Compound	Symmetry	System	Functional	Remark	Isotropic ⁴⁷Ti hyperfine coupling a [MHz]	Axial ⁴⁷Ti hyperfine coupling b (A∥ = a + 2b) [MHz]
rutile TiO2	P42/mnm, tetragonal	technetium dopant on a titanium site, charge +2, spin 1/2, about C2 symmetry, nucleus: Ti with 6 O at 1.93 to 2.07 Å, 3.63 Å from the atom with the most spin, mean of 4 alike	DD-PBE0 on HSE06 geometries	hardly checked against measurements for such a metal	-3.09	-0.42